Calculated properties

Crystal	Space group	System	Functional	Result
CuInTi4Se8	R3m, no. 160	-	r²SCAN	hole mass (in the ab plane) 6.6 m_e; hole mass (along c) 15 m_e
C14H20ClIrN2S	P-1, no. 2	193Ir Mössbauer effect	r2SCAN+rVV10	isomer shift against Ir metal (Ir) -0.33 mm/s
Tl2GaSnSe4	C2, no. 5	-	r2SCAN+rVV10	computed band gap 0.00 eV
Ca3Mn4Ge4	I-43m, no. 217	-	r²SCAN	net moment 0.00 μB per atom